DFT results

When a surface N atom (bonded to 2 Si, and to Hf of the adsorbate; 1.4 Å below the adsorbate-free surface's top heavy atom) beside the adsorbed product of the step N-H* + HfCl4 → N-HfCl3* + HCl on β-Si3N4(0001) with 6.0 NH2 and 6.0 NH per nm² (coverage 0.67 per nm²) is calculated with r²SCAN on r²SCAN+rVV10 geometries (remark: the product may have lower forms), the ground-state QTAIM charge of N is -2.12 e and the Bader charge on core-ionised N, counting the hole's positive charge is -1.62 e. We ran r²SCAN on r²SCAN+rVV10 geometries on an N atom (in C4H14N3Sn; bonded to 2 H and Sn; accepting an H bond from O) of the adsorbed product of the step O-Sn(NMe2)3* + NH3 → O-Sn(NH2)(NMe2)2* + HNMe2 (earlier: Sn(NMe2)4 binds at O-H and loses NMe2 as HNMe2) on α-cristobalite SiO2(101) with 4.9 Q³ silanols/nm² (areal coverage of 0.61 per square nanometer) (remark: the product may have lower forms) and found that its ground-state QTAIM charge of N is -1.34 e, its Bader charge on core-ionised N, counting the hole's positive charge is -1.27 e and its increase in the adsorbate's Bader electron population with the core hole (an overestimate of the charge transfer) is 0.15.